compound  space group  method  result
molybdenum(III) chloride (MoCl3)  P-31c  r²SCAN+U+rVV10  Cl-site Vzz -12.3 ×10²¹ V/m²; asymmetry parameter η of the Cl EFG tensor 0.32; absolute value of eQV_zz/h at the chlorine nucleus 24.3 MHz; highest-frequency Cl NQR line 12.4 MHz
Bi2PtFr2  Cmcm  r²SCAN+rVV10  heat of formation -0.44 eV/atom
ZnFeHf2  P4/mmm  r²SCAN  λ at the reflectance dip 540 nm; reflectance at the dip minimum 44 %
Sr2Pd2Au  Immm  r²SCAN  4d-projected local density of states at the Fermi level per eV per strontium atom 0.26; 4d-projected local density of states at the Fermi level per eV per palladium atom 0.12; 5d-projected local density of states at the Fermi level per eV per gold atom 0.065
Ba6IrPd2  Pnnm  r²SCAN  ⟨V_Bader⟩(Ba) 43.0 Å³; ⟨V_Bader⟩(Ir) 45.1 Å³; ⟨V_Bader⟩(Pd) 47.2 Å³
MoAg6F12  R-3  r²SCAN  total magnetic moment per atom 0.00 Bohr magnetons per atom
Zn16Cu7Sc6  Fm-3m  r²SCAN  avg. Bader charge (Sc) 1.45 e; avg. Bader charge (Cu) -0.54 e; avg. Bader charge (Zn) -0.30 e
Ti4ZrN2  R-3m  r²SCAN  calculated density 5.29 g/cm³
Pd2Ir2La3Ge4  Immm  r²SCAN  theoretical E_gap 0.00 eV
AuPd6Fe2  C2/m  r²SCAN  normalized volume derivative of the magnetic moment, (V/M)(dM/dV) 0.11; bulk modulus B 178 GPa
Tl2Ta2HP7O24  P21/m  r²SCAN shifted to the HSE06 gap  direct absorption onset at α = 1 μm⁻¹ 4.49 eV; theoretical offset of the absorption onset above the band gap 0.19 eV; direct absorption onset at α = 10 μm⁻¹ 5.29 eV; α at 589 nm (direct transitions only) 0.00 per μm; ideal solar cell efficiency η (thickness L = 0.5 μm, direct absorption) 0.0 %
anti-Th3P4-type Nd4Sb3  -  r²SCAN+rVV10  ⟨V_Bader⟩(Nd) 23.1 Å³; ⟨V_Bader⟩(Sb) 39.8 Å³
ZrHfY2P4  P2/m  r²SCAN  interband ε2 at 3 eV 10; interband ε2 at 5 eV 10
Ga4Au3ScLa2  P-4m2  r²SCAN  shortest Au–Ga bond length 2.55 Å; shortest Sc–Ga bond length 2.75 Å; shortest La–Ga bond length 3.31 Å
Ga3Mo2Y4C3  C2/c  r²SCAN  atomic volume 17.4 Å³/atom
TmCuSi  P63/mmc  r²SCAN  absorption cross section per particle volume (C_abs/V) for a small sphere immersed in water, 400 to 700 nm 24 μm²/μm³; absorption cross section per particle volume (C_abs/V) for a small sphere immersed in water, 700 to 1350 nm 4.0 μm²/μm³
LaInO3  Imma  r²SCAN  theoretical E_gap 3.38 eV
strontium metaniobate (SrNb2O6)  Pbam  r²SCAN shifted to the HSE06 gap  long-wavelength index of refraction 2.13; high-frequency dielectric constant ε∞ 4.52; index of refraction at 589 nm 2.19; birefringence in the long-wavelength limit 0.143; birefringence Δn at 589 nm 0.169; reciprocal dispersive power 26
C18H20N4O4  P1  r²SCAN+rVV10  N 2p PDOS per atom integrated over occupied states 3.2; N 2p-band center vs. VBM (occupied states) -6.06 eV
CuHo2SrO5  Pnma  r²SCAN+U  absolute value of eQV_zz/h at the copper nucleus 72.1 MHz; highest-frequency Cu NQR line 36.0 MHz
Cu4NiY5  P4/mmm  r²SCAN  interband ε2 at 3 eV 6.8; interband ε2 at 5 eV 9.2
SnCoY  Pnma  r²SCAN  Y-site Vzz -3.71 ×10²¹ V/m²; asymmetry parameter η of the Y EFG tensor 0.69; Co-site Vzz 3.74 ×10²¹ V/m²; asymmetry parameter η of the Co EFG tensor 0.29; absolute value of eQV_zz/h at the cobalt nucleus 38.0 MHz; highest-frequency Co NQR line 8.07 MHz
Ag4SBr2  P21/m  HSE06  theoretical Eg^dir 2.11 eV; theoretical SOC-corrected band gap 1.58 eV
AlGaLi2Se4  I-4  r²SCAN  energy separation between the two highest valence bands 0.13 eV
Ag6AuZn  Amm2  r²SCAN  atomic volume 16.9 Å³/atom
OsCs2H7  C2/c  r²SCAN shifted to the HSE06 gap  real part of the refractive index at 589 nm with the electric field 12° off the b axis 1.81; refractive index at 589 nm for light polarized at 33° to a 1.83; refractive index n for 589 nm light polarised at 7° to the c axis 1.98
Ti4GaSe4S4  F-43m  r²SCAN  avg. Bader charge (Ga) 1.10 e; avg. Bader charge (Ti) 1.71 e; avg. Bader charge (Se) -0.94 e; avg. Bader charge (S) -1.05 e
Rb3Re2OBr10  I4/mmm  r²SCAN+rVV10  atomic volume 31.3 Å³/atom
NiNb4Ge  P4/mcc  r²SCAN  CIELAB lightness 81; a* 0.00; CIELAB b* 4; chroma in the CIE L*a*b* colour space 4
Al10Ta  Fd-3m  r²SCAN  D(EF) with spin-orbit interaction 0.37 per eV per atom; E_coh with spin-orbit coupling 4.02 eV/atom
GdNaTeS  R3m  r²SCAN+rVV10  theoretical Eg^dir 1.55 eV; theoretical SOC-corrected band gap 1.33 eV
YCe3La2N6  C2/m  r²SCAN  5d-projected local density of states at the Fermi level per eV per lanthanum atom 0.33; 4f-projected local density of states at the Fermi level per eV per lanthanum atom 0.031; 5d-projected local density of states at the Fermi level per eV per cerium atom 0.18; 4f-projected local density of states at the Fermi level per eV per cerium atom 1.66; 4d-projected local density of states at the Fermi level per eV per yttrium atom 0.22; 2p-projected local density of states at the Fermi level per eV per nitrogen atom 0.029